bare, distorted (100) surface of cubic TaN, surface Ta atom (bonded to 5 N, and to O of the adsorbate; 0.1 Å below the adsorbate-free surface's top heavy atom; Ta-N 1.96 to 2.35 Å, Ta-adsorbate O 1.94 Å) beside reacted O3 (split into 3 × O (on Ta)), coverage 0.65 × 10¹⁴ cm⁻² / RPBE ΔSCF on r2SCAN+rVV10 geometries (remark: its lab check passed, but had no case like this; the thin slab distorts; the surface is metastable, as it has a lower form; the slab is probably too thin, so it may be 0.4 eV off; its calibration, in a metal, may not carry over; other products may be lower) / Ta 4f7/2 BE (vs. E_F, one-point calibration to experiment): 24.31 eV